Calculated properties

At the DFT-HSE06 level, the N–H complex (N_O–H_i) in low quartz (SiO2) (charge +1, spin 1/2, about C1 symmetry, nucleus: Si with 3 O at 1.58 to 1.59 Å and 1 N at 1.80 Å, 1.8 Å from the atom with the most spin, mean of 2 alike) (remark: the isotropic part lacks core polarization) shows an isotropic HFCC of ²⁹Si of 30.2 MHz and a b(²⁹Si) (A∥ = a + 2b) of 0.35 MHz.

According to HSE06//r2SCAN+rVV10, the reaction HCl(g) → HCl(surface, split or whole) on surface of amorphous Al2O3, initially clean, with HCl adsorbed at an areal density of 9.9 nm⁻² (surface area of 1.11 nm² per cell) (remark: not checked against measurements; a rebuilt layer, which a real surface needn't reach; one patch of a glass that a learned potential made) has an average reaction energy from zero to this coverage of -0.89 eV and an average reaction energy from 7.2 per nm² to this coverage of -0.37 eV.

According to LC-ωPBE-D3(BJ)/SMD//B3LYP-D4, the Si-Ge bond-breaking step in wet etching of SiGe (modeled by the Si(SiH3)2(OH)-GeH3 cluster) by liquid water (neat H₂O, direct path not via an adduct, 3 added explicit H₂O) (remark: this method missed its lab check) has a reactant-complex free energy at 25 °C, referenced to the free reactants of 9.9 kJ/mol, an intermediate free energy referenced to the free reactants (bond broken, entering group bonded to the centre, 25 °C) of 91.4 kJ/mol and a G(product complex) − G(separated reactants) at 25 °C of -55.1 kJ/mol.

According to transition-state theory on optB88-vdW//r2SCAN+rVV10, the reaction Hf(OtBu)4 → C16H35HfO4* + H* (by C-H scission; Hf(OtBu)4 = tetrakis(tert-butoxo)hafnium) at a full inhibitor layer of butylphosphonic acid (bound by BuPO3H2 → PC4H10O3* + ½ H2; 5.4 per nm²) on bare Cu(111) (1.48 nm² cell, gas at 10 Pa) (remark: not checked against measurements; a surface atom is drawn up, over an unknown barrier; from a constrained structure, not a true saddle; with estimated vibrations) has an Arrhenius activation energy of the reaction from the adsorbed state at 250 °C of 2.87 eV, a base-10 logarithm of the unimolecular rate constant from the adsorbed state in s⁻¹ at 250 °C of -16.0 and a log10 of the reactive sticking probability at 250 °C of -29.1.

At the HSE06 on r2SCAN geometries level, an O atom (bonded to 1 In and 3 Zn; 2.78 Å from the defect) at an O vacancy (charge +2; the missing O was bonded to 4 Zn; nearest metals Zn at 2.0 Å, Zn at 2.4 Å, Zn at 2.4 Å, Zn at 2.5 Å and Zn at 3.2 Å) in a-In-Zn-O (cation ratio In:Zn = 1:5) (remark: such values missed their lab check; a learned potential made the glass; includes a lasting rearrangement of the glass) shows a C_Q(¹⁷O) of -2.39 MHz.

At the DFT-r2SCAN level, a Ga atom (bonded to 4 O; 3.11 Å from the defect) at interstitial H (charge +1; as a hydroxyl; nearest metals In at 2.7 Å, In at 2.8 Å, In at 2.9 Å, In at 2.9 Å and In at 3.0 Å) in amorphous In-Ga-Zn oxide (In:Ga:Zn = 2:3:1) (remark: such values missed their lab check; a learned potential made the glass; the sign means little, as η is near 1) shows a nuclear quadrupole coupling constant C_Q of ⁷¹Ga of -10.8 MHz and an electric field gradient asymmetry parameter of 0.98.

According to optB88-vdW//PBE0-D3(BJ), the gas-phase reaction Al(CH3)2F → Al(CH2)F + CH4 (remark: not checked against measurements) has a Δ_rH(298 K) of 275.2 kJ/mol.

According to DD-RSH-CAM, Be incorporated on the Al sublattice (Be_Al) in AlAs (remark: this method missed its lab check) has a maximum stable charge state, q_max of 0.00 e and a lower limit of the stable charge states of -1 e.

According to RPBE, Al (Fm-3m) (sheared along [1-10] on (110), cell otherwise free to relax) has a shear component of the Cauchy stress at an imposed shear strain of 1.4% of 0.35 GPa, a shear component of the Cauchy stress at an imposed shear strain of 3.5% of 0.88 GPa, a shear component of the Cauchy stress at an imposed shear strain of 7% of 1.79 GPa, a shear component of the Cauchy stress at an imposed shear strain of 10.5% of 2.66 GPa, a shear component of the Cauchy stress at an imposed shear strain of 14% of 3.52 GPa and a shear component of the Cauchy stress at an imposed shear strain of 17.5% of 4.45 GPa.

At the r2SCAN ΔSCF on r2SCAN+rVV10 geometries level, a C atom (bonded to N and 2 C; C-N 1.34 Å, C-C 1.38 to 1.50 Å) of gaseous N,N'-dimethyl-2,4-pentanediimine (enamine) (Hnacnac) (isolated molecule) shows a binding energy E_b of the carbon 1s level with respect to the vacuum level on a scale anchored to one measured peak of 291.04 eV, a XPS chemical shift of C 1s vs. C bonded to 4 H in CH4(g) of 0.20 eV, an initial-state term of ΔE_B(C 1s) relative to C attached to 4 H in CH4 gas of 1.74 eV and a screening term in ΔE_B(C 1s) relative to C bound to 4 H in CH4(g) of -1.54 eV.

According to r2SCAN-D4//ωB97X-D3(BJ), the gas-phase oxidative addition Rh(acac) + CH3OH → RhH(CH3O)(acac) (acac: acetylacetonate) (remark: the same calculation in ωB97M-V missed its lab check on activation energies; a ground state's spin is unsure) has an enthalpy barrier at 298 K with respect to the free reactants on the triplet potential energy surface of -14.7 kJ/mol.

According to r2SCAN on HSE06 geometries, In on Si's site next to interstitial Fe in diamond cubic Si (Fd-3m) (charge +1, spin 2, about Cs symmetry, nucleus: Si with 4 Si at 2.35 to 2.40 Å and 1 Fe at 2.74 Å, 2.74 Å from the atom with the most spin, mean of 2 alike) (remark: the isotropic part lacks core polarization) has an isotropic HFCC of ²⁹Si of -4.77 MHz and a b(²⁹Si) (A∥ = a + 2b) of -1.03 MHz.

According to r2SCAN+rVV10, the reaction N-H* + HfCl4 → N-HfCl3* + HCl at a full inhibitor layer of trichloro(propyl)silane (bound by Si(nPr)Cl3 + H* → SiC3H7Cl2* + HCl; 2.6 per nm²) on amorphous Si3N4 with 4.3 NH2 and 4.3 NH per nm² (1.16 nm² cell) (remark: not checked against measurements; its edge-sharing tetrahedra may be unusually reactive; one patch of a glass that a learned potential made; the slab has a lower form) has an adsorbed-product state energy with respect to the isolated reactants of 0.51 eV and a reaction energy from the separated reactants to the separated products of 0.76 eV.

According to r2SCAN-D4//ωB97X-D3(BJ), the gas-phase ion-pair formation e⁻ + NiOF → NiO⁺ + F⁻ + e⁻ (remark: not checked against measurements) has a thermochemical reaction threshold ΔE(0 K) of 10.71 eV.

According to DFT-r2SCAN, a Ga atom (bonded to 4 O; 2.98 Å from the defect) at an O vacancy (charge +2; the missing O was bonded to 1 Ga and 3 Zn; nearest metals Ga at 2.1 Å, Zn at 2.2 Å, Zn at 2.2 Å, Zn at 2.2 Å and Ga at 3.0 Å) in a-Ga-Zn-O (cation ratio Ga:Zn = 1:1) (remark: such values missed their lab check; a learned potential made the glass; includes a lasting rearrangement of the glass) has a nuclear quadrupole coupling constant C_Q of ⁷¹Ga of 12.0 MHz and an electric field gradient asymmetry parameter of 0.22.

At the B3LYP-D4/C-PCM with no outer waters level, Cr(NH3)6³⁺ (aq) (octahedral quartet, three unpaired electrons) shows a highest ν_harm of 3543 cm^-1.

At the transition-state theory on rev-vdW-DF2//r2SCAN+rVV10 level, tetrakis(dimethylamido)hafnium adsorbed on a full inhibitor layer of pyrrole (bound by pyrrole → C4H4N* + ½ H2; 4.7 per nm²), less one molecule per cell, on clean W(110) (supercell area 1.48 nm², p_gas = 10 Pa) (remark: not checked against measurements; with estimated vibrations) shows a base-10 logarithm of the equilibrium fractional coverage of the intact adsorbate at 250 °C, without reactions of -6.8.

According to DFT-HSE06, dual cation-doped m-Hf0.5Zr0.5O2 (P21/c) with La on 3.12% and Al on 3.12% of cation sites and charge-compensating vacancies on 1.56% of O sites (no applied stress, one SQS realization with cell contents Hf15Zr15LaAlO63) (remark: not checked against measurements) has a shortest edge length of the pseudo-cubic unit cell of 5.141 Å, an intermediate edge length of the pseudocubic cell of 5.176 Å and a longest pseudocubic lattice parameter of 5.323 Å.

At the DFT (LDA) level, zinc blende Al0.75Sc0.25N with Hf on 18.8% of the cation sites and compensating vacancies on 6.25% of the cation sites (stress-free, one quasi-random Al24Sc12Hf9N48 cell) (remark: not checked against measurements) shows a cell parameter a of 4.561 Å.

At the r2SCAN+rVV10 level, a free-standing (-111) film of 5 cation layers cut from monoclinic (P21/c) Hf0.5Zr0.5O2 (Hf and Zr in alternate planes, with 1 NH3 taken up on each face per 44 Å² cell) (remark: not checked against measurements) shows a relative change in interlayer spacing from the bulk value for cation layers 1 and 2 (layer 1 at the surface, mean of the two faces) of 0.3 % and a relative change in interlayer spacing from the bulk value for cation layers 2 and 3 (layer 1 at the surface, mean of the two faces) of -0.1 %.

According to B2GP-PLYP-D3(BJ)//ωB97X-D3(BJ), the gas-phase dissociative electron attachment e⁻ + AlCpCl → AlCp + Cl⁻ (remark: not checked against measurements) has a thermochemical reaction threshold ΔE(0 K) of -0.77 eV.

According to HSE06-D3(BJ)//r2SCAN+rVV10, a neutral Ga atom on Si's site in clean strained Si(001)-(2×1), ε_∥ = −1.5% (A = 2.29 nm² per surface cell) (remark: r2SCAN+rVV10 missed its lab check; includes a rearrangement of the surface; its electronic state is in doubt; may include the trapping of the dopant's carrier) has a segregation energy from layer 9 to layer 4 (between dimer rows), negative if favorable of -0.36 eV and a ΔE_seg (L9 → L4, sub-dimer-row site), <0 favourable of -0.27 eV.

According to PBEsol (partly with r2SCAN force constants) + T-matrix and Boltzmann transport, Fe incorporated on the Ga sublattice (Fe_Ga) in α-Ga2O3 (R-3c) (defect conc. 1E20/cm³, zero charge, 5 unpaired e⁻, directional avg.) (remark: the same calculation in r2SCAN missed its lab check; leaves out scattering by the defect's spin or reorientation) has a lattice thermal conductivity κ_L at room temperature for a boundary mean free path of 20 nm of 5.72 W/m-K, a lattice thermal conductivity κ_L at room temperature for a boundary mean free path of 100 nm of 8.81 W/m-K and a lattice thermal conductivity κ_L at room temperature for a boundary mean free path of 1000 nm of 12.9 W/m-K.

At the ωB97M-V//ωB97X-D3(BJ) level, CF3I⁺ → CF3⁺ + I (gas phase) (remark: not checked against measurements) shows a reaction energy for dissociation at 0 K of 1.03 eV.

According to ωB97M-V//ωB97X-D3(BJ), GeH3(NCO)⁺ → NCO⁺ + GeH3 (gas phase) (remark: not checked against measurements) has a reaction energy for dissociation at 0 K of 5.42 eV.

According to rev-vdW-DF2, the elementary step Mo(HF)(NH)F* → Mo(NH)F* + HF* on the Mo/N termination of β-Mo2N(001) has a d_TS(Mo-F), breaking bond of 3.37 Å, an abs(ν_imag) at the TS, rigid slab of 37 cm^-1, a Bader charge on the adsorbate in the transition state (net) of -0.76 e and a zero-point energy correction to the forward activation energy of -0.06 eV.

At the DFT (LDA) level, tetragonal ZrO2 (P42/nmc) whose cation sites are 6.25% Y and 3.12% Ce and whose O sites are 1.56% vacant for charge compensation (no applied stress, one SQS realization with cell contents Zr29Y2CeO63) (remark: the same calculation in r2SCAN+rVV10 missed its lab check) shows an energy above the polar orthorhombic phase (Pca2_1) of -25.1 meV per formula unit.

At the binary-encounter-Bethe (BEB) theory on Hartree-Fock orbitals with an ωB97M-V threshold level, gaseous ZrCl3(StBu) (name: (tert-butanethiolato)trichlorozirconium) (remark: not checked against measurements; Hartree-Fock's electronic state may differ from DFT's) shows a total cross section for ionization by electron impact at 10 eV of 0.124 Å², a total cross section for ionization by electron impact at 12 eV of 0.611 Å², a total cross section for ionization by electron impact at 15 eV of 2.88 Å², a total cross section for ionization by electron impact at 20 eV of 9.05 Å², a total cross section for ionization by electron impact at 30 eV of 17.6 Å² and a total cross section for ionization by electron impact at 50 eV of 24.5 Å².

At the CCSD(T)//ωB97X-D3(BJ) level, the gas-phase dissociation AlH(OMe) → AlH + OCH3 (remark: not checked against measurements) shows a bond cleavage energy at 0 K of 3.45 eV.

At the rev-vdW-DF2 level, the Sc(CH3)Br2 adsorbate on the Al/Sc-terminated Al3Sc(111) facet (remark: this method missed its lab check) shows an E_form using solid Sc and HBr, CH4 and H2 gases as references of -4.90 eV.

According to ωB97X-D3(BJ), an intermediate formed when WO2Cl2 undergoes gas-phase ligand exchange with AlH3 to yield WH(O)2Cl and AlH2Cl (singlet spin state, old bonds retained alongside the new) has a distance between the Al and Cl atoms that become bonded in the reaction of 2.25 Å and a MBO of the Al–Cl bond that forms in the reaction of 0.71.

According to LAK on r2SCAN geometries, an O atom (bonded to 1 Ga and 2 Zn; 3.33 Å from the defect) at an O vacancy holding one H (charge +1; as H on metal; the missing O was bonded to 1 In and 2 Ga; nearest metals In at 1.9 Å, Ga at 2.4 Å, Ga at 2.7 Å, Zn at 3.2 Å and Zn at 3.3 Å) in amorphous 2:1:1 indium-gallium-zinc oxide (remark: such values missed their lab check; a learned potential made the glass) has a C_Q(¹⁷O) of 4.16 MHz.